Simulation summary

Crystal, Symmetry, Case, Theory, Remark, Result, experiment
MgGeP2, I-42d, -, PBEsol, -, lowest optical phonon at the zone centre (negative if imaginary) 99.46 cm⁻¹, -
Sc5Co4Fe, P4/mmm, -, PET-OMat-S (machine-learned potential), -, shear modulus (Hill average) 51.11 GPa; Young's modulus (Hill average) 133.4 GPa; elastic constant C11 192.5 GPa; elastic constant C12 77.45 GPa; elastic constant C13 73.27 GPa; elastic constant C33 194.6 GPa, -
CdSnPAs, R3m, -, PBEsol, -, density of states within about 0.2 eV of the Fermi level 0.095 states/eV per atom; shear modulus (Hill average) 21.81 GPa; Young's modulus (Hill average) 57.89 GPa; elastic constant C11 96.08 GPa; elastic constant C12 50.65 GPa; elastic constant C13 29.79 GPa, -
Ag2ZnPbS4, I-4, -1.5% biaxial strain parallel to (001), r²SCAN, doubtful: the gap is so narrow that the bands may be crossed or inverted, calculated band gap 0.04 eV, -
WMo5C6, P-6m2, -, PBEsol, -, elastic constant C33 908.1 GPa; elastic constant C44 282.4 GPa; Poisson's ratio (Hill average) 0.219; longitudinal speed of sound in a polycrystal 8.534 km/s; transverse speed of sound in a polycrystal 5.118 km/s; elastic Debye temperature 777.8 K, -
beta-beryllium oxide, -, at 5 gigapascals, HSEsol, -, calculated band gap 9.16 eV, "BeO (wurtzite, P63mc) at ambient pressure: band gap = 10.59 eV"
TaPt, P4/nmm, -, EAM (force field), doubtful: it relaxed to a cell whose proportions differ from the given one's by over 8%, shear modulus (Hill average) 44.76 GPa; Young's modulus (Hill average) 124.5 GPa; elastic constant C11 215.1 GPa; elastic constant C12 175.0 GPa; elastic constant C13 180.2 GPa; elastic constant C33 219.8 GPa, -
Ga3Al2P2Sb3, R3m, -, HSE06, without LO-TO splitting, top optical phonon 390 cm⁻¹, -
Mg6In2O, P4/mmm, -, MACE-MPA-0 (machine-learned potential), -, lowest optical phonon at the zone centre (negative if imaginary) 73.40 cm⁻¹, -
cubic barium fluoride, Fm-3m, -, DD-PBE0, -, calculated smallest direct gap 11.50 eV, "smallest direct gap = 11.0 eV (fluorite, single crystal, Γ15-Γ1 interband transition, above exciton peak, reflection spectra)"
K2HfRuO6, Fm-3m, -, MACE-MPA-0 (machine-learned potential), -, volume 13.1 Å³ per atom, -
RbScC2S4O2, P-1, -, PBEsol, -, hole mass (harmonic mean over directions) 0.995 m_e; shear modulus (Hill average) 11.84 GPa; Young's modulus (Hill average) 29.94 GPa; Poisson's ratio (Hill average) 0.264; longitudinal speed of sound in a polycrystal 3.746 km/s; transverse speed of sound in a polycrystal 2.120 km/s, -